Simulation summary

* IrRuW$_2$ (Pmma, No. 51): r2SCAN meta-GGA η$_Q$(Ru) 0.18, electric field gradient (EFG) V$_{zz}$ at iridium nuclei -1.67 ×10²¹ V/m², η$_Q$(Ir) 0.31
* IrLaMg$_4$ (Pmma, No. 51): r2SCAN meta-GGA η$_Q$(La) 0.42, electric field gradient (EFG) V$_{zz}$ at iridium nuclei 22.5 ×10²¹ V/m², η$_Q$(Ir) 0.46
* Mg2RhIr5B2 (P4/mbm): r2SCAN meta-GGA η$_Q$(B) 0.27
* Sr2Pt4AuAs3 (P-4m2): r2SCAN meta-GGA η$_Q$(Sr) 0.18, electric field gradient (EFG) V$_{zz}$ at gold nuclei 6.99 ×10²¹ V/m², η$_Q$(Au) 0.00
* CoNbPtV (Pmmm, No. 47): r2SCAN meta-GGA η$_Q$(Co) 0.08
* Ca$_2$GePtSi$_2$ (Fmmm, No. 69): r2SCAN meta-GGA η$_Q$(Si) 0.05
* AgAlAu$_3$ (P2$_1$/c, No. 14): r2SCAN meta-GGA η$_Q$(Ag) 0.46
* Ir$_2$Ti$_3$W (Cmmm, No. 65): r2SCAN meta-GGA η$_Q$(W) 0.10, electric field gradient (EFG) V$_{zz}$ at iridium nuclei 17.4 ×10²¹ V/m², η$_Q$(Ir) 0.08, Ir quadrupolar coupling constant C$_Q$ (absolute value) 344 MHz, highest-frequency Ir NQR line 172 MHz
* Mg2TiIr5Si2 (P4/mbm): r2SCAN meta-GGA η$_Q$(Si) 0.20
* AcCrO$_6$Os (P312, No. 149): r2SCAN+U η$_Q$(Cr) 0.20
* Ca$_2$GaMgN (P4/mmm, No. 123): r2SCAN meta-GGA η$_Q$(Ca) 0.20
* AuRhTi (Cmcm, No. 63): r2SCAN meta-GGA η$_Q$(Ti) 0.38
* B$_4$IrRu$_4$Y$_2$ (Fmmm, No. 69): r2SCAN meta-GGA η$_Q$(B) 0.37
* NRhSr$_6$ (C2/m, No. 12): r2SCAN+rVV10 η$_Q$(Rh) 0.30, electric field gradient (EFG) V$_{zz}$ at nitrogen nuclei 0.42 ×10²¹ V/m², η$_Q$(N) 0.23, N quadrupolar coupling constant C$_Q$ (absolute value) 0.205 MHz, highest-frequency N NQR line 0.166 MHz
* ordered Ta$_{0.5}$Nb$_{0.5}$Au (Cmm2, No. 35): r2SCAN meta-GGA η$_Q$(Ta) 0.39, η$_Q$(Nb) 0.09
* AgHgF4 (I4/mcm): r2SCAN meta-GGA η$_Q$(Ag) 0.15, electric field gradient (EFG) V$_{zz}$ at mercury nuclei 3.76 ×10²¹ V/m², η$_Q$(Hg) 0.00, Hg quadrupolar coupling constant C$_Q$ (absolute value) 35.2 MHz, highest-frequency Hg NQR line 17.6 MHz